| Formula | Symmetry | Theory | Remark | Energy of mixing from SrCaO2 and BaSrO2 in the P4/mmm structure [meV/atom] |
|---|---|---|---|---|
| BaSr3Ca2O6 | C2/m | r2SCAN+D3(BJ) | doubtful: the cell and its end members may not have kept one structure | 2.831 |